Simulation summary

Formula  Space group  Case  Theory  Remark  Activation energy for Sc-vacancy-mediated diffusion at equilibrium under Sc-rich conditions, referenced to the most stable site [eV]  Equilibrium E_a for Sc-vacancy-assisted diffusion from the ground-state site, Al-rich [eV]
ScAl  Pm-3m  dissolved Fe, rich limits set by the pure elements or spontaneous vacancies, ignoring other compounds  optB86b-vdW on r2SCAN geometries  the same calculation in r2SCAN missed its lab check; may not be converged with the cell's size; this route is in doubt  4.21  1.43